formula	space group	case	functional	¹⁴N isotropic hyperfine coupling constant [MHz]	¹⁴N dipolar HFCC A_dip (A∥ = A_iso + 2A_dip) [MHz]	¹⁴N nuclear quadrupole coupling constant [MHz]	∫(ρ↑ − ρ↓) dV over the atom's Voronoi cell [electrons]
beta-Si3N4	P6_3/m	Mn_Si, charge -2, spin 5/2, about Cs symmetry, nucleus: N with 2 Si at 1.65 Å and 1 Mn at 1.98 Å, 1.98 Å from the atom with the most spin	DD-PBE0 on HSE06 geometries	0.96	0.35	1.47	0.080